Simulation summary

* GaAu2Mn (Fm-3m, no. 225), lattice parameters set to MnCu2Ga values: HSEsol calculated bandgap energy 0.0 eV
* Pb5S4Te (P3m1): DFT-r2SCAN calculated bandgap energy 1.0 eV
* NiRu5 (P-6m2, no. 187), +3.6% strain applied along the [1-100] axis: r2SCAN+rVV10 calculated bandgap energy 0.0 eV
* Sn2Mg2P3As (C2, no. 5): HISS calculated bandgap energy 2.4 eV
* CdZn3Se2Te2 (R3m), +2.25% uniaxial strain along [11-20]: PBEsol+D3(BJ) calculated bandgap energy 0.0 eV
* NaAg2GaCl6 (R3): RS-DDH calculated bandgap energy 4.6 eV
* TiHf2N2 (R-3m, no. 166), lattice parameters set to Hf2ZrN2 values: OFR2 calculated bandgap energy 0.0 eV
* HfHgLaP3 (P2_1/m, no. 11), lattice parameters set to LaHgHfAs3 values: DFT-PBEsol calculated bandgap energy 0.0 eV
* ZnRb2GeSe4 (I-42m, no. 121), (100) plane strained biaxially by -3%: DFT-HSE06 calculated bandgap energy 2.6 eV
* Zn3PdAg (C2/c): DFT-HSE06 calculated bandgap energy 0.0 eV
* AlGaN2 (P3m1), 1 + 1 superlattice: DFT-r2SCAN calculated bandgap energy 3.4 eV
* Mg2OS (Pmmn, no. 59): DFT (LDA) calculated bandgap energy 3.1 eV
* TaIrRhZn (I-4m2): DFT-HSE06 calculated bandgap energy 0.0 eV
* CoSi (cobalt monosilicide) (P6_3/mmc, no. 194): AM05 calculated bandgap energy 0.0 eV
* SnAg2BeO4 (I-4, no. 82): DFT-PBEsol calculated bandgap energy 0.0 eV
* MgNaAs (P-6m2, no. 187): DFT-HSE06 calculated bandgap energy 0.4 eV